Relaxed structures from a DFT study of a regular Al-O bond near the interface of SiO2 on the polar faces of Al0.25Ga0.75N

They can include metastable forms and reference structures, such as a clean host or a free molecule. Learned potentials proposed many of the starting structures, and made any amorphous part.

A reaction's end (Al20Ga59H8N75O73Si33), relaxed in HSE06:
268
Lattice="11.4786 0 0 -0.4415 11.4701 0 0.8757 -0.6175 24.9292" pbc="T T T"
N 8.521 7.162 0.51
N 2.34 8.824 0.465
N 4.658 11.06 0.594
N 9.444 4.146 0.689
N 3.331 5.706 0.728
N 0.199 6.434 0.717
N 5.449 7.931 0.7
N 6.273 4.884 0.75
N 1.925 0.414 0.881
N 10.413 1.124 0.934
N 7.266 1.899 0.872
N 4.172 2.683 0.95
N 1.075 3.385 0.855
N 10.792 9.552 0.854
N 7.82 10.325 0.875
Ga 10.334 7.701 1.238
Ga 4.129 9.299 1.226
Ga 3.786 0.841 1.323
Ga 11.195 4.688 1.345
Ga 8.066 5.39 1.255
Ga 1.96 7.023 1.276
Ga 7.253 8.508 1.313
Al 1.093 10.059 1.277
Ga 6.825 0.083 1.356
Ga 9.056 2.384 1.409
Ga 2.83 3.962 1.427
Al 5.057 6.166 1.379
Al 9.531 10.848 1.444
Al 0.633 1.649 1.462
Ga 5.946 3.162 1.497
N 8.09 5.439 3.238
N 10.332 7.713 3.215
N 4.16 9.225 3.225
N 1.157 9.977 3.198
N 6.823 0.085 3.305
N 3.779 0.85 3.292
N 0.679 1.64 3.323
N 11.224 4.685 3.288
N 5.058 6.213 3.279
N 2.025 7.009 3.258
N 7.213 8.477 3.26
N 9.505 10.789 3.315
N 9.029 2.4 3.352
N 5.959 3.198 3.407
N 2.86 3.991 3.36
Ga 2.002 0.32 3.871
Ga 10.381 1.119 3.928
Ga 4.173 2.651 3.945
Ga 1.084 3.431 3.946
Ga 9.449 4.205 3.924
Al 6.376 4.967 3.908
Al 3.312 5.743 3.905
Ga 0.222 6.474 3.877
Ga 8.572 7.211 3.882
Al 5.476 7.984 3.86
Al 2.438 8.755 3.881
Ga 10.843 9.493 3.86
Ga 7.718 10.272 3.9
Ga 4.626 11.015 3.92
Ga 7.264 1.871 3.959
N 2.001 0.332 5.815
N 6.397 4.961 5.799
N 3.291 5.751 5.806
N 8.602 7.233 5.83
N 5.483 8.02 5.771
N 2.474 8.736 5.807
N 10.851 9.505 5.809
N 10.389 1.11 5.863
N 7.257 1.837 5.89
N 4.174 2.647 5.883
N 1.059 3.438 5.876
N 9.514 4.213 5.869
N 0.262 6.444 5.851
N 7.698 10.309 5.854
N 4.663 11.003 5.886
Ga 9.047 2.398 6.439
Al 1.999 6.987 6.425
Ga 10.381 7.732 6.449
Ga 7.261 8.502 6.45
Al 4.21 9.246 6.444
Ga 9.507 10.774 6.432
Al 6.84 0.084 6.458
Ga 3.756 0.837 6.469
Ga 0.691 1.617 6.468
Ga 5.961 3.18 6.472
Ga 2.84 3.955 6.454
Al 11.255 4.693 6.458
Ga 8.148 5.456 6.504
Ga 5.077 6.228 6.464
Ga 1.134 10.026 6.457
N 11.266 4.665 8.347
N 2.017 6.98 8.334
N 6.853 0.106 8.35
N 3.736 0.88 8.421
N 0.737 1.571 8.41
N 9.048 2.39 8.355
N 5.936 3.214 8.425
N 2.874 3.919 8.389
N 5.139 6.211 8.439
N 10.375 7.754 8.392
N 7.254 8.475 8.4
N 4.269 9.22 8.369
N 1.164 10.086 8.423
N 9.53 10.762 8.371
N 8.11 5.434 8.458
Ga 10.39 1.114 8.925
Al 4.183 2.671 8.92
Ga 7.284 1.907 9
Ga 9.495 4.161 9.013
Ga 3.353 5.687 9.013
Ga 0.217 6.459 8.953
Al 5.561 7.956 9.034
Ga 2.468 8.769 8.962
Ga 7.742 10.274 8.96
Ga 4.649 11.062 8.967
Al 2.029 0.358 9.079
Ga 1.103 3.378 9.054
Al 6.391 4.934 9.113
Ga 8.613 7.228 9.074
Ga 10.879 9.519 9.052
N 10.367 1.142 10.82
N 4.151 2.712 10.75
N 9.511 4.1 10.925
N 0.277 6.498 10.88
N 7.793 10.29 10.89
N 4.639 11.032 10.949
N 2.057 0.38 11.033
N 7.32 1.913 10.951
N 1.052 3.293 11.013
N 3.29 5.724 10.985
N 8.65 7.224 11.01
N 5.555 7.985 10.955
N 2.521 8.724 10.95
N 10.928 9.56 11.029
N 6.377 4.91 11.084
Al 1.995 6.98 11.221
Al 4.26 9.256 11.331
Ga 9.559 10.834 11.369
Ga 6.898 0.113 11.497
Ga 3.87 0.987 11.496
Al 9.085 2.361 11.539
Ga 11.273 4.681 11.535
Al 0.59 1.504 11.593
Ga 5.875 3.061 11.555
Ga 2.826 3.887 11.623
Ga 8.226 5.4 11.627
Ga 7.359 8.523 11.637
Ga 10.43 7.739 11.727
Ga 1.224 10.053 11.742
Ga 5.051 6.203 11.759
O 5.045 1.972 13.012
H 4.825 8.802 13.044
O 11.587 0.758 13.125
H 2.909 3.843 13.147
O 9.291 2.041 13.221
H 4.611 9.52 13.236
O 6.882 -0.11 13.26
O 11.355 5.175 13.27
H 10.552 7.869 13.25
O 8.662 5.254 13.361
O 7.459 8.893 13.421
O 1.805 9.745 13.447
O 4.901 6.271 13.594
Si 10.219 0.977 13.996
O 8.938 11.005 14.04
Si 7.385 10.363 14.083
Si 10.041 5.256 14.185
Si 5.134 2.299 14.622
O 6.294 3.457 14.729
O 3.157 7.822 14.688
Si 2.618 9.349 14.768
O 3.94 10.317 14.811
Si 4.042 6.482 14.951
O 3.664 2.762 15.117
O 10.098 4.006 15.198
O 2.953 5.285 15.175
O 10.022 6.562 15.176
O 10.653 1.476 15.469
O 6.567 10.307 15.501
O 5.556 1.059 15.552
O 1.101 3.307 15.665
Si 2.635 3.817 15.788
Si 5.09 10.932 15.789
O 7.663 5.616 15.859
Si 11.022 2.974 15.988
Si 7.029 4.109 16.03
O 1.803 9.523 16.127
O 4.94 6.631 16.337
Si 8.86 6.675 16.276
O 8.527 8.261 16.52
O 8.046 3.043 16.686
O 10.787 9.667 16.698
O 5.828 4.304 17.102
Si 0.779 9.396 17.343
O 4.615 10.577 17.287
O 2.902 3.866 17.359
Si 9.328 9.404 17.356
O 10.532 3.059 17.547
Si 5.483 5.788 17.649
O 8.424 10.732 17.573
O 9.364 6.18 17.734
Si 8.97 2.968 18.025
O 0.878 7.926 18.044
O 1.185 10.546 18.422
O 6.821 6.28 18.477
O 4.301 5.636 18.735
Si 5.179 -0.448 18.835
O 8.737 1.583 18.799
Si 3.036 4.62 18.757
Si 8.294 0.044 18.893
Si 8.325 5.767 18.906
O 9.74 8.974 18.87
O 8.478 4.154 19.029
O 1.73 5.534 19.031
O 6.715 -0.059 19.055
O 4.3 0.895 19.077
Si 1.27 7.049 19.358
O 3.26 3.41 19.793
O 4.284 9.763 19.768
Si 1.512 -0.375 19.945
O 1.99 1.157 20.148
Si 3.474 1.845 20.11
O 2.513 7.793 20.067
Si 9.77 9.871 20.226
O 8.471 10.814 20.221
O 8.804 6.457 20.281
O 11.474 6.891 20.354
O 11.017 10.884 20.392
Si 3.166 9.103 20.742
O 2.007 10.217 20.923
Si 10.053 7.121 21.066
O 9.817 8.705 21.324
O 4.346 1.892 21.47
O 5.823 -0.245 22.081
O 3.639 8.661 22.239
Si 5.258 1.166 22.569
O 10.039 6.454 22.566
O 5.388 4.22 23.222
O 6.146 8.638 23.175
O 11.493 4.299 23.284
O 1.589 7.303 23.276
O 10.252 1.914 23.387
O 6.442 1.953 23.352
O 8.807 4.088 23.403
O 2.788 4.688 23.36
O 7.395 6.243 23.424
O 1.58 0.852 23.517
Ga 6.045 10.382 23.52
O 8.235 -0.574 23.593
O 4.681 6.623 23.565
O 8.712 8.315 23.644
Si 2.74 8.361 23.573
O 10.361 10.325 23.646
O 4.154 0.648 23.719
Ga 7.041 3.718 23.723
Ga 1.229 5.562 23.69
Si 8.945 6.73 23.715
O 2.047 9.843 23.732
Si 10.243 3.457 23.802
Ga 11.313 0.572 23.881
Si 4.235 5.078 23.857
Si 6.159 7.241 23.856
Si 8.889 9.846 24.037
Si 2.757 -0.067 24.052
H 8.111 1.249 24.778
H 1.979 2.749 24.761
H 11.613 9.033 24.764
H 5.142 2.094 24.865

A reaction's end (Al20Ga59H8N75O73Si33), relaxed in HSE06:
268
Lattice="11.4786 0 0 -0.4415 11.4701 0 0.8757 -0.6175 24.9292" pbc="T T T"
N 8.515 7.16 0.509
N 2.333 8.823 0.451
N 4.65 11.058 0.583
N 9.438 4.145 0.676
N 6.269 4.884 0.737
N 3.325 5.705 0.714
N 0.192 6.432 0.703
N 5.445 7.93 0.687
N 1.068 3.385 0.84
N 10.786 9.552 0.839
N 1.916 0.413 0.868
N 10.406 1.124 0.92
N 7.259 1.899 0.857
N 4.167 2.684 0.94
N 7.814 10.323 0.865
Ga 8.061 5.387 1.248
Ga 10.328 7.701 1.229
Ga 4.123 9.296 1.214
Ga 6.819 0.084 1.343
Ga 3.777 0.842 1.309
Ga 11.188 4.688 1.333
Ga 1.953 7.021 1.262
Ga 7.247 8.508 1.305
Al 1.086 10.059 1.266
Al 0.625 1.65 1.448
Ga 9.049 2.383 1.395
Ga 2.822 3.962 1.415
Al 5.051 6.165 1.365
Al 9.526 10.848 1.43
Ga 5.941 3.162 1.485
N 8.083 5.44 3.227
N 2.017 7.011 3.243
N 10.325 7.716 3.203
N 7.206 8.479 3.248
N 4.151 9.226 3.21
N 1.149 9.98 3.184
N 6.817 0.089 3.289
N 3.77 0.853 3.277
N 0.671 1.644 3.309
N 9.022 2.403 3.336
N 2.851 3.995 3.346
N 11.216 4.688 3.276
N 5.05 6.214 3.263
N 9.498 10.793 3.299
N 5.953 3.201 3.393
Al 5.469 7.985 3.845
Ga 10.834 9.496 3.846
Ga 1.992 0.325 3.858
Ga 10.373 1.123 3.913
Ga 7.258 1.875 3.946
Ga 4.167 2.656 3.928
Ga 1.076 3.434 3.934
Ga 9.442 4.206 3.913
Al 6.369 4.97 3.895
Al 3.304 5.747 3.89
Ga 0.215 6.477 3.864
Ga 8.565 7.213 3.87
Al 2.429 8.758 3.866
Ga 7.71 10.275 3.884
Ga 4.618 11.02 3.902
N 1.989 0.34 5.802
N 10.379 1.117 5.846
N 6.39 4.967 5.783
N 3.282 5.758 5.789
N 0.252 6.451 5.837
N 8.594 7.237 5.816
N 5.476 8.024 5.751
N 2.461 8.742 5.79
N 10.839 9.511 5.793
N 7.69 10.314 5.834
N 7.252 1.847 5.876
N 4.168 2.655 5.865
N 1.05 3.444 5.863
N 9.505 4.217 5.857
N 4.655 11.011 5.864
Al 6.834 0.091 6.436
Ga 3.748 0.847 6.445
Ga 9.042 2.401 6.434
Ga 2.833 3.962 6.436
Al 11.246 4.7 6.443
Ga 5.07 6.234 6.447
Al 1.99 6.992 6.411
Ga 10.37 7.74 6.436
Ga 7.252 8.508 6.434
Al 4.201 9.252 6.418
Ga 1.119 10.033 6.44
Ga 9.496 10.783 6.416
Ga 0.676 1.625 6.457
Ga 5.955 3.188 6.459
Ga 8.138 5.461 6.492
N 6.85 0.117 8.322
N 11.256 4.677 8.329
N 2.007 6.987 8.321
N 4.259 9.226 8.331
N 3.726 0.894 8.393
N 0.718 1.584 8.402
N 9.048 2.394 8.351
N 5.929 3.225 8.411
N 2.868 3.928 8.371
N 8.1 5.44 8.445
N 5.132 6.217 8.418
N 10.361 7.767 8.38
N 7.245 8.482 8.38
N 1.14 10.098 8.408
N 9.516 10.773 8.351
Ga 10.377 1.108 8.941
Al 4.178 2.682 8.903
Ga 0.202 6.47 8.934
Ga 2.462 8.785 8.925
Ga 7.733 10.283 8.943
Ga 4.644 11.066 8.929
Al 2.021 0.373 9.035
Ga 7.277 1.916 8.983
Ga 1.096 3.395 9.033
Ga 9.487 4.172 8.999
Ga 3.351 5.694 8.995
Al 5.548 7.966 9.014
Ga 10.846 9.537 9.043
Al 6.382 4.946 9.107
Ga 8.6 7.234 9.062
N 4.147 2.725 10.737
N 10.361 1.127 10.842
N 7.321 1.929 10.932
N 9.508 4.117 10.911
N 0.263 6.507 10.862
N 5.555 7.979 10.918
N 2.486 8.749 10.9
N 7.771 10.293 10.863
N 4.641 11.053 10.879
N 2.053 0.389 10.999
N 1.052 3.316 10.988
N 3.286 5.741 10.969
N 8.644 7.227 10.999
N 10.883 9.577 11.036
N 6.367 4.925 11.084
Al 1.984 6.993 11.16
Ga 6.874 0.121 11.45
Ga 3.882 0.985 11.435
Al 4.282 9.265 11.388
Al 9.083 2.379 11.517
Ga 5.875 3.074 11.547
Ga 11.267 4.693 11.526
Ga 9.497 10.839 11.482
Al 0.598 1.537 11.559
Ga 2.826 3.904 11.612
Ga 8.218 5.406 11.627
Ga 7.331 8.523 11.599
Ga 1.192 10.06 11.584
Ga 10.414 7.736 11.719
Ga 5.042 6.238 11.763
O 5.077 1.995 13.006
H 4.232 9.243 12.959
H 2.953 9.542 13.029
O 11.69 0.884 13.143
H 2.903 3.846 13.137
O 6.918 -0.066 13.221
O 9.334 2.125 13.207
H 10.577 7.874 13.24
O 11.349 5.186 13.264
O 8.663 5.258 13.366
O 7.52 8.908 13.376
O 2.046 9.709 13.472
O 4.862 6.268 13.601
O 9.029 11.033 13.76
Si 10.277 1.048 13.934
Si 7.433 10.387 13.987
Si 10.042 5.258 14.189
Si 5.173 2.283 14.619
O 6.323 3.446 14.766
O 3.141 7.761 14.918
Si 4.073 6.423 14.997
Si 2.735 9.302 14.981
O 4.033 10.237 15.021
O 3.695 2.707 15.132
O 10.133 4.016 15.216
O 2.986 5.224 15.201
O 10.013 6.566 15.186
O 5.621 1.045 15.541
O 10.62 1.46 15.456
O 6.729 10.367 15.463
O 1.125 3.246 15.661
Si 2.66 3.756 15.8
Si 5.246 10.935 15.841
O 7.696 5.563 15.909
Si 11.04 2.952 15.985
Si 7.068 4.054 16.078
O 1.695 9.591 16.13
Si 8.874 6.646 16.312
O 5.01 6.544 16.358
O 8.5 8.221 16.589
O 8.094 2.984 16.721
O 10.707 9.689 16.744
O 5.882 4.23 17.172
O 2.917 3.815 17.374
Si 0.703 9.423 17.38
Si 9.265 9.382 17.429
O 4.878 10.607 17.372
O 10.583 3.029 17.551
Si 5.532 5.723 17.688
O 8.324 10.677 17.686
O 9.408 6.155 17.762
Si 9.03 2.931 18.054
O 0.853 7.947 18.054
O 1.139 10.571 18.441
O 6.861 6.23 18.521
Si 3.044 4.604 18.754
O 4.327 5.598 18.751
Si 5.248 -0.407 18.915
O 8.841 1.553 18.854
Si 8.374 5.731 18.936
O 9.741 8.965 18.927
Si 8.305 0.05 19.014
O 1.75 5.549 18.986
O 4.276 0.886 19.076
O 8.539 4.12 19.054
O 6.734 0.074 19.27
Si 1.287 7.053 19.348
O 3.239 3.411 19.815
O 4.324 9.772 19.787
Si 1.513 -0.367 19.973
O 2.541 7.805 20.031
Si 3.469 1.847 20.119
O 1.985 1.164 20.176
O 8.849 6.43 20.307
Si 9.793 9.855 20.29
O 8.492 10.793 20.32
O 11.516 6.87 20.372
O 11.03 10.878 20.45
Si 3.191 9.103 20.737
O 2.033 10.217 20.914
Si 10.097 7.095 21.092
O 9.873 8.675 21.367
O 4.362 1.894 21.462
O 5.799 -0.256 22.092
O 3.641 8.644 22.233
Si 5.258 1.165 22.572
O 10.067 6.437 22.594
O 5.382 4.206 23.214
O 6.151 8.63 23.157
O 6.45 1.946 23.347
O 11.501 4.278 23.273
O 2.785 4.691 23.343
O 1.582 7.302 23.264
O 10.239 1.908 23.376
O 8.806 4.087 23.389
O 7.399 6.236 23.414
O 1.57 0.847 23.498
Ga 6.039 10.37 23.52
O 8.227 -0.581 23.584
O 4.687 6.615 23.551
O 8.711 8.307 23.638
Si 2.733 8.359 23.564
O 10.352 10.322 23.636
O 4.141 0.668 23.716
Ga 7.041 3.716 23.713
Ga 1.222 5.558 23.678
Si 8.948 6.723 23.718
O 2.051 9.846 23.711
Si 10.24 3.452 23.79
Si 4.232 5.074 23.844
Si 6.162 7.235 23.843
Ga 11.303 0.57 23.868
Si 2.749 -0.064 24.04
Si 8.882 9.84 24.029
H 1.97 2.752 24.746
H 11.606 9.03 24.75
H 8.102 1.25 24.763
H 5.135 2.099 24.856
